Simulation summary

Task: estimate the r2SCAN result for the (110) surface of RuNiAl2 [P4/mmm] (6.3 Å film).
Answer: DOS within ~0.2 eV of E_F 0.446 states/eV per atom

Task: estimate the PBEsol result for the (111) fcc copper surface (12.4 Å slab).
Answer: DOS within ~0.2 eV of E_F 0.311 states/eV per atom

Q: What does PBEsol give for trigonal Pt₂CuAl₆ [P-3m1, trigonal]?
A: The DOS within ~0.2 eV of E_F is 0.345 states/eV per atom.

Task: estimate the PBE result for the (110) orthorhombic TiCoCu₂ surface [Pmmm, orthorhombic] (4.3 Å slab) (remark: doubtful).
Answer: DOS within ~0.2 eV of E_F 1.143 states/eV per atom, near-E_F spin polarization 9.75 % and highest spin moment of any atom 0.135 μB

Task: estimate the PBEsol result for the (10-10) surface of RhCo [R-3m] (3.8 Å film).
Answer: DOS within ~0.2 eV of E_F 1.606 states/eV per atom, near-E_F spin polarization -29.43 % and highest spin moment of any atom 1.975 μB

Q: What does PBEsol give for the (111) L12 Pd₃Fe surface (4.4 Å slab) (remark: doubtful)?
A: The DOS within ~0.2 eV of E_F is 0.999 states/eV per atom and the near-E_F spin polarization is -58.61 %.

Q: What does PBE give for the (10-11) surface of ZrCo6Ge6 [P6/mmm] (11.5 Å film)?
A: The DOS within ~0.2 eV of E_F is 0.691 states/eV per atom.

Task: estimate the vdW-DF result for a thin film exposing the (110) face of nickel monoaluminide (thickness ≈ 12 Å, Sn substituted for the outermost Al).
Answer: DOS within ~0.2 eV of E_F 0.488 states/eV per atom

Task: estimate the r2SCAN result for a thin film exposing the (100) face of AgCuAl (thickness ≈ 8 Å, Ir substituted for the outermost Ag).
Answer: DOS within ~0.2 eV of E_F 0.375 states/eV per atom

Q: What does PBE give for the (010) monoclinic Bi₃Sb surface [Cm, monoclinic] (4.5 Å slab)?
A: The DOS within ~0.2 eV of E_F is 0.323 states/eV per atom.

Task: estimate the vdW-DF-cx result for the (001) pyrite iridium ditelluride surface (6.5 Å slab).
Answer: DOS within ~0.2 eV of E_F 0.979 states/eV per atom

Task: estimate the r2SCAN+D4 result for AuBi2 [Fm-3m] (remark: doubtful).
Answer: DOS within ~0.2 eV of E_F 0.261 states/eV per atom

Q: What does PBE give for a thin film exposing the (100) face of Hf₂Pd (thickness ≈ 8 Å, Ag substituted for the outermost Pd)?
A: The DOS within ~0.2 eV of E_F is 0.980 states/eV per atom.

Q: What does PBEsol give for CoPtGeSi [Pmn21]?
A: The DOS within ~0.2 eV of E_F is 0.222 states/eV per atom.

Q: What does PBEsol give for the (001) surface of ReSi [P213] (4.8 Å film)?
A: The DOS within ~0.2 eV of E_F is 0.685 states/eV per atom.

Q: What does revPBE give for a sheet of WMoTe4 [Pmn21] (2 layers)?
A: The DOS within ~0.2 eV of E_F is 0.220 states/eV per atom.